First-principles data

compound  theory  volume expansion caused by the dopant [Å3]  energy remaining after the dopant is removed [eV]  absolute residual volume change after dopant removal [Å3]
tin impurity in a cavity of the amorphous Ti$_{0.50}$Si$_{0.50}$ overlayer at its contact with the silicon substrate (site 2, neighbouring 1 Ti and 6 Si, sample 4)  r2SCAN meta-GGA  25.9  0.00045  0.034